Computed values

With MACE-MPA-0 (machine-learned potential), we obtain for the iron cadmium boride Fe3Cd2B2 [Cmmm] a ΔE_f of 0.01 eV/atom.
With HSE06 hybrid DFT, we obtain for the zinc tin telluride Zn2SnTe3 [P-3m1] a ΔE_f of -0.28 eV/atom.
Calculations on Co2Au2GaSb [P-6m2] with MACE-MPA-0 (machine-learned potential) yield a ΔE_f of 0.11 eV/atom.
Calculations on In4Bi intermetallic [C2/m] with TM (remark: doubtful: it includes the strain energy of another functional's geometry) yield a ΔE_f of 0.01 eV/atom.
With DFT-LDA, we obtain for the lanthanum nickel sulfide La2NiS4 [Fmmm] (remark: doubtful: it includes the strain energy of another functional's geometry) a ΔE_f of -1.73 eV/atom.
Calculations on the barium lead telluride BaPb2Te3 [P-3m1] with DFT (PBEsol) yield a ΔE_f of -0.82 eV/atom.
With RPA@r2SCAN, we obtain for B2GaO6Sc [R-3] a ΔE_f of -2.85 eV/atom.
Calculations on Cu4LiAl intermetallic [C2/m] with PBEsol+D3(BJ) (remark: doubtful: it includes the strain energy of another functional's geometry) yield a ΔE_f of -0.12 eV/atom.